orthorhombic TiHfZrNbO$_{8}$ (#47); MACE-MPA-0 (machine-learned potential) (remark: doubtful: the cell and its end members may not have kept one structure); energy of mixing from TiHf2NbO8 and TiZr2NbO8 in the Pmmm structure 2.265 meV/atom